First-principles data

At the ωB97M-V/SMD//B3LYP-D4 level, the third transition state for In–P bond cleavage in In(OH)2(H2O)-PH2 (InP cluster model) by HBr in water (3 further explicit waters, etchant at 1 mol/L, its parts already together, a path on which the metal first binds the new group; at this point: In-P breaks) shows a Wiberg bond order between the central In and the leaving P of 0.11, a q_IAO(central In) of 1.37 e and an IAO charge on the leaving P of 0.07 e.